DFT results

gaseous WCl2I4 by ωB97X-D3(BJ) -> μ 1.08 D